Simulation summary

We ran r²SCAN on r²SCAN+rVV10 geometries on an F atom (in a molecule with no bond to the surface; bonded to Cl; accepting an H bond from O; one of 2 alike) of intact adsorbed ClF3 on amorphous SiO2 with 4.1 OH per nm² (coverage 0.69 per nm²) (remark: one small patch, and a learned potential made the glass; the surface is metastable, as it has a lower form) and found that its ground-state q_Bader(F) is -0.54 e, its QTAIM charge of F in the presence of the core hole, including the hole's charge is 0.05 e, its extra electrons in the adsorbate's Bader volumes with the core hole relative to the ground state (overestimate of charge transfer) is 0.17 and its initial-state ΔBE(F 1s) range across like atoms (max − min) is 0.49 eV.